Calculated properties

Task: estimate the PET-MAD-S 1.6 (machine-learned potential) result for CsLiCdSe2 (P2/m).
Answer: energy relative to the I-4m2 order 9.273 meV/atom

Task: estimate the DFT (r2SCAN) result for Al₂Ga₂InP₅ (Imm2).
Answer: energy relative to the I-4m2 order -1.724 meV/atom

Q: What does DFT (LDA) give for InAg₂SbSe₄ (Cmme) (remark: doubtful: it includes the strain energy of another functional's geometry)?
A: The energy relative to the I-4m2 order is 1.800 meV/atom.

Task: estimate the hybrid DFT (HSE06) result for NiCoCaSi₂ (Imma) (remark: doubtful: it includes the strain energy of another functional's geometry).
Answer: energy relative to the I-4m2 order -24.98 meV/atom

Task: estimate the DFT (r2SCAN) result for CeAu4ZnGa (P42/mmc) (remark: doubtful: it includes the strain energy of another functional's geometry).
Answer: energy relative to the I-4m2 order -4.712 meV/atom

Task: estimate the BEEF-vdW result for NiTiSrAs₂ (C2) (remark: doubtful: it includes the strain energy of another functional's geometry).
Answer: energy relative to the I-4m2 order 91.92 meV/atom

Q: What does DFT (LDA) give for GeSc2S4 (Cmme) (remark: doubtful: it includes the strain energy of another functional's geometry)?
A: The energy relative to the I-4m2 order is 5.916 meV/atom.

Q: What does HSE12s give for HfCrCN (P2₁/c) (remark: doubtful: it includes the strain energy of another functional's geometry)?
A: The energy relative to the I-4m2 order is 2.110 meV/atom.

Task: estimate the optB88-vdW result for Sn₂AgPdCa (F222) (F222 site ordering) (remark: doubtful: it includes the strain energy of another functional's geometry).
Answer: energy relative to the I-4m2 order -10.95 meV/atom

Task: estimate the B3PW91 result for Hg₂Cd₂MgSe₅ (Imm2) (remark: doubtful: it includes the strain energy of another functional's geometry).
Answer: energy relative to the I-4m2 order 0.441 meV/atom

Q: What does DFT (LDA) give for Sn₃GeSi₂ (C222₁) (remark: doubtful: it includes the strain energy of another functional's geometry)?
A: The energy relative to the I-4m2 order is -0.440 meV/atom.

Task: estimate the optPBE-vdW result for CoIrCaSi₂ (C2) (remark: doubtful: it includes the strain energy of another functional's geometry).
Answer: energy relative to the I-4m2 order 1.621 meV/atom

Q: What does DFT (r2SCAN) give for FeMnYSi₂ (F222) (F222 site ordering) (remark: doubtful: it includes the strain energy of another functional's geometry)?
A: The energy relative to the I-4m2 order is 25.25 meV/atom.

Task: estimate the BEEF-vdW result for Sc4SiPS2 (Cmme) (remark: doubtful: it includes the strain energy of another functional's geometry).
Answer: energy relative to the I-4m2 order 1.882 meV/atom

Task: estimate the DFT (LDA) result for CoFeBaP₂ (C2) (remark: doubtful: it includes the strain energy of another functional's geometry).
Answer: energy relative to the I-4m2 order 4.458 meV/atom

Q: What does r2SCAN-L give for CuKCsBrCl₆ (P4/nmm) (remark: doubtful: it includes the strain energy of another functional's geometry)?
A: The energy relative to the I-4m2 order is -0.731 meV/atom.